Simulation summary

Ga2SeS2 [Cc] by DFT (r2SCAN) → rms displacement along one axis at 0 K (Ga) 0.045 Å, rms displacement along one axis at 0 K (Se) 0.043 Å, rms displacement along one axis at 0 K (S) 0.055 Å
half-Heusler LuNiSb [F-43m], at 300 K by DFT (r2SCAN) → frequency below which heat is carried in 100 nm grains (50%) 80 cm-1, frequency below which heat is carried in 100 nm grains (90%) 150 cm-1
Sr3Cu2O5 [Immm], at 300 K by DFT (r2SCAN) → cubic forces at classical thermal displacements percent of harmonic 16, four phonon percent of heat carrying phonons scattering 5, tunnelling percent of conductivity 5
Ba2CdAs2 [Cmc21] by r²SCAN and r²SCAN+rVV10 → static dielectric constant 17.1